DFT results

With r²SCAN, we obtain for NiRh3Ga2 (10-10) (space group P-3m1) (RhGa-terminated, with NiRh beneath) a tensile surface stress τ averaged over in-plane directions of 2.6 N/m.
With HSE, we obtain for a defect pair of substitutional Si on the La site and a La-site vacancy (Si(La)–V(La)) in hexagonal lanthanum sesquioxide (remark: the host may rearrange around Si_La–v_La(-4); Si_La–v_La(-4) may not be converged; Si_La–v_La can rearrange into a lower defect) a magnetic moment (q = -4) of 0 Bohr magnetons.